potassium yttrium tetrafluoride in R-3m, (11-20) surface plane, 8.1 Å film / PBE0 / calculated smallest direct gap: 8.985 eV
NbCo3 in P6_3/mmc / PBE / density of states within about 0.2 eV of the Fermi level: 0.975 states/eV per atom
cubic strontium titanate in Pm-3m, point defect Ga_Ti, 1 in 8 / r2SCAN+D3(BJ)-ATM / substitution energy: 6.08 eV
β-nickel monoaluminide, (110) surface plane, 16.4 Å film / PBE / mean distance to the nearest neighbour: 2.479 Å / distance between the film's outermost nuclei: 14.46 Å / shortest distance between two atoms: 2.420 Å